[MS-PBEl] Pt3RuNb2Si4 (P-4m2), at 15 gigapascals: cell volume per atom = 14.4 Å³ per atom
[HSE06] Zn4O3Te (I-42m): cell volume per atom = 15.1 Å³ per atom
[PBEsol] Nb6MoMn (Cmmm): cell volume per atom = 16.3 Å³ per atom
[r2SCAN+SOC] Cd4Sb2S (I4/mmm): cell volume per atom = 27.8 Å³ per atom